Crystal & Symmetry & Method & Result \\
\hline
La$_4$Ga$_2$N & I4/mmm & r²SCAN & worst-axis resistivity scaling figure of merit ρ$_0$ × λ 50.0 ×10⁻¹⁶ Ω m² \\
La3Ru2Sn2 & Immm & r²SCAN & worst-axis resistivity scaling figure of merit ρ$_0$ × λ 42.7 ×10⁻¹⁶ Ω m² \\
Y$_6$NiTe$_2$ & P$\bar{6}$2m & r2SCAN+rVV10 & worst-axis resistivity scaling figure of merit ρ$_0$ × λ 113 ×10⁻¹⁶ Ω m² \\
Ti3AuZn2 & P4/mmm & r²SCAN & worst-axis resistivity scaling figure of merit ρ$_0$ × λ 28.3 ×10⁻¹⁶ Ω m² \\
Sc$_5$ZrIn$_2$ & Pbam & r²SCAN & worst-axis resistivity scaling figure of merit ρ$_0$ × λ 32.4 ×10⁻¹⁶ Ω m²; current spin polarization -14 % \\
Sc$_2$TaCo$_3$ & Cmmm & r²SCAN & worst-axis resistivity scaling figure of merit ρ$_0$ × λ 29.3 ×10⁻¹⁶ Ω m²; current spin polarization 60 % \\
NiPdNbTe$_3$ & P2$_1$/m & r2SCAN+rVV10 & worst-axis resistivity scaling figure of merit ρ$_0$ × λ 140 ×10⁻¹⁶ Ω m² \\
Ba6AgAu3 & P21/m & r²SCAN & worst-axis resistivity scaling figure of merit ρ$_0$ × λ 66.2 ×10⁻¹⁶ Ω m² \\
Y$_5$PtAu$_2$ & Pbam & r²SCAN & worst-axis resistivity scaling figure of merit ρ$_0$ × λ 45.0 ×10⁻¹⁶ Ω m² \\
Nb$_4$VMo$_5$ & P4/mmm & r²SCAN & worst-axis resistivity scaling figure of merit ρ$_0$ × λ 8.47 ×10⁻¹⁶ Ω m² \\
Ba5CaMg6 & Immm & r²SCAN & worst-axis resistivity scaling figure of merit ρ$_0$ × λ 28.3 ×10⁻¹⁶ Ω m² \\
Sr$_3$Zn$_2$Ga$_4$ & C2/m & r²SCAN & worst-axis resistivity scaling figure of merit ρ$_0$ × λ 30.2 ×10⁻¹⁶ Ω m² \\
NbPt12Ga3 & P4/mmm & r²SCAN & worst-axis resistivity scaling figure of merit ρ$_0$ × λ 25.3 ×10⁻¹⁶ Ω m² \\
BaScBi$_2$ & C2/m & r2SCAN+rVV10 & worst-axis resistivity scaling figure of merit ρ$_0$ × λ 273 ×10⁻¹⁶ Ω m² \\
Zr$_8$NS$_2$ & C2/m & r²SCAN & worst-axis resistivity scaling figure of merit ρ$_0$ × λ 21.9 ×10⁻¹⁶ Ω m² \\
Ca3Zn8Ga3 & Immm & r²SCAN & worst-axis resistivity scaling figure of merit ρ$_0$ × λ 20.6 ×10⁻¹⁶ Ω m² \\
Tm$_2$MgGe$_2$ & P4/mbm & r²SCAN & worst-axis resistivity scaling figure of merit ρ$_0$ × λ 44.3 ×10⁻¹⁶ Ω m² \\
Sc$_2$ZrInB & P4/mmm & r²SCAN & worst-axis resistivity scaling figure of merit ρ$_0$ × λ 85.3 ×10⁻¹⁶ Ω m² \\
Ti$_2$NiAs$_2$ & P6$_3$/mmc & r²SCAN & worst-axis resistivity scaling figure of merit ρ$_0$ × λ 46.1 ×10⁻¹⁶ Ω m² \\
Sc$_3$GeN & P4/mbm & r²SCAN & worst-axis resistivity scaling figure of merit ρ$_0$ × λ 19.9 ×10⁻¹⁶ Ω m²; current spin polarization -6 % \\
Ag$_2$BeSnTe$_4$ & I$\bar{4}$2m & r2SCAN+rVV10 & worst-axis resistivity scaling figure of merit ρ$_0$ × λ 520 ×10⁻¹⁶ Ω m² \\
HfPdAs & P$\bar{6}$2m & r²SCAN & worst-axis resistivity scaling figure of merit ρ$_0$ × λ 24.5 ×10⁻¹⁶ Ω m² \\
Ca$_5$Ag$_4$ & C2/m & r²SCAN & worst-axis resistivity scaling figure of merit ρ$_0$ × λ 22.3 ×10⁻¹⁶ Ω m² \\
MgZrZn & P4mm & r²SCAN & worst-axis resistivity scaling figure of merit ρ$_0$ × λ 74.3 ×10⁻¹⁶ Ω m² \\